DFT results

With r²SCAN+rVV10, from the Fermi surface, we obtain for TaBa2S4 [No. 139] a mean plasma frequency of 2.61 eV.
Calculations on SbTe2 [P-3m1] with r²SCAN+D4, from the Fermi surface yield a mean plasma frequency of 4.54 eV.
With r²SCAN+rVV10, from the Fermi surface, we obtain for BeHfSi [No. 194] a mean plasma frequency of 2.82 eV.
With r²SCAN, from the Fermi surface, we obtain for Ti5BSb3 [P63/mcm] a mean plasma frequency of 2.17 eV.